Computed values

1. FeLa2MnSi2 [#115]: PBE electronic DOS in a window of about ±0.4 eV centered on the Fermi energy 0.905 states/eV per atom, DOS spin polarization near E_F -39.24 %, largest local spin magnetic moment μ_spin 2.260 μ_B